Calculated properties

[HISS] C on Si's site with added H near the interface of SiO2 on the polar faces of 4H-SiC, 6.4 Å into the 4H-SiC from interface 2, the C face, (000-1), of 4H-SiC against SiO2 (remark: one site in one model; shallow levels aren't counted; the passivant doesn't stay bonded at the defect): lowest-formation-energy charge state with the Fermi level at the valence band edge of 4H-SiC = 1 e, q(EF = EC), 4H-SiC = -1 e